Calculated properties

A-type lanthana, nitrogen–vacancy defect pair (NO–VLa), charge +1, spin 1/2, on the O site with 4 La at a mean 2.39 Å, about C1 symmetry, nucleus: La with 6 O at 2.34 to 2.56 Å and 1 N at 3.26 Å, 3.26 Å from the atom with the most spin by HSE (remark: the isotropic part lacks core polarization) => ¹³⁹La Fermi contact hyperfine coupling -3.29 MHz, lanthanum-139 axial hyperfine parameter b (with A∥ = a + 2b) 0.88 MHz